Simulation summary

With LAK on r²SCAN geometries, we obtain for an O atom (bonded to 2 In and 2 Ga; to 1 In and 2 Ga without the defect; 2.83 Å from the defect) at interstitial H (charge -1; as a hydroxyl; nearest metals Ga at 2.4 Å, Ga at 2.5 Å, Zn at 2.5 Å, Zn at 2.7 Å and In at 2.9 Å) in low-density a-InGaZnO4 model with ρ = 5.53 g·cm⁻³ (remark: such values missed their lab check; a learned potential made the glass; metals trap two of the electrons, and in HSE06 such forms are almost never as stable as charge +1; includes a lasting rearrangement of the glass; the sign means little, as η is near 1) a quadrupole coupling C_Q of ¹⁷O of 2.38 MHz.